{"formula": "O(ads) on Rh(111) predosed with O to 6.0 atoms per nm²", "case": "in-plane cell area 1.01 nm²", "xc": "rev-vdW-DF2", "shortest bond from adsorbate O to surface Rh [Å]": 1.96}